Simulation summary

## dhcp Al (space group P63/mmc), started as P63/mmc
LDA (VWN) results
remark: doubtful: it includes the strain energy of another functional's geometry
total energy with respect to the face-centered cubic phase: 15.00 meV atom⁻¹

## hcp Ni (space group P6_3/mmc), started as hcp
LDA results
remark: doubtful: it includes the strain energy of another functional's geometry
total energy with respect to the face-centered cubic phase: 25.74 meV atom⁻¹

## orthorhombic Ag (space group Cmcm)
RPBE results
remark: doubtful: it includes the strain energy of another functional's geometry
total energy with respect to the face-centered cubic phase: 94.66 meV atom⁻¹

## cubic Mn (space group Fm-3m), started as Fmmm
MEAM (force field) results
total energy with respect to the face-centered cubic phase: 0.00 meV atom⁻¹

## hcp Pt (space group P63/mmc)
PBE+SOC results
remark: doubtful: it includes the strain energy of another functional's geometry
total energy with respect to the face-centered cubic phase: 47.53 meV atom⁻¹

## body-centered cubic Mo
spline MEAM (force field) results
total energy with respect to the face-centered cubic phase: -391.5 meV atom⁻¹

## bcc W
GFN1-xTB (tight binding) results
total energy with respect to the face-centered cubic phase: -228.9 meV atom⁻¹

## body-centered cubic Li, started as bcc
MEAM (force field) results
total energy with respect to the face-centered cubic phase: 0.29 meV atom⁻¹

## body-centered cubic Pb
optB86b-vdW results
remark: doubtful
total energy with respect to the face-centered cubic phase: 22.22 meV atom⁻¹